Simulation summary

r2SCAN gives a Zn atom (bonded to 4 O; 2.93 Å from the defect) at an O vacancy holding two H (charge 0; as two H on metals; the missing O was bonded to 1 In and 2 Ga; nearest metals Ga at 1.6 Å, In at 2.2 Å, Ga at 2.5 Å, Zn at 2.9 Å and Ga at 3.6 Å) in a-InGaZnO4 at a low density of 5.53 g/cm³ (remark: not checked against measurements; a learned potential made the glass; with the core hole its sign may differ) an initial-state contribution to the Zn 1s binding energy shift from the average over Zn atoms in the defect-free film of -0.19 eV and a Zn 1s binding energy shift in the initial-state approximation, relative to the same atom without the defect of -0.11 eV.